compound	system	method	remark	result
O_i near the SiO2/Al0.25Ga0.75N interface, both polar faces of Al0.25Ga0.75N	5.1 Å into the Al0.25Ga0.75N from interface 2, the N face, (000-1), of Al0.25Ga0.75N against SiO2, bonded to 2 Al + 2 Ga at charge +2, bonded to 3 Al at charge -2	DFT-r2SCAN	one site in one model; includes a wider rearrangement of the stack; the defect moves or rebonds away from this site; the same calculation in HSE06 missed its lab check	Et − Ev (+2/+1), Al0.25Ga0.75N 0.66 eV; Et − Ev (+1/0), Al0.25Ga0.75N 1.07 eV
N vacancy plus F close to the interface between Al2O3 and the (0001) face of Al0.25Ga0.75N	4.0 Å into the Al0.25Ga0.75N from its (0001) gallium-face interface with Al2O3 (interface 1)	DFT-r2SCAN	one site in one model; the same calculation in HSE06 missed its lab check	Et − Ev (+2/0), Al0.25Ga0.75N 1.91 eV
O on N's site with added H near the interface of Si3N4 on the polar faces of Al0.25Ga0.75N	in Al0.25Ga0.75N, 4.1 Å from the metal-polar Al0.25Ga0.75N(0001)/Si3N4 interface (no. 1)	DFT-HSE06	one site in one model; a metastable level; the passivant doesn't stay bonded at the defect; this method missed its lab check	Et − Ev (+1/0), Al0.25Ga0.75N 1.38 eV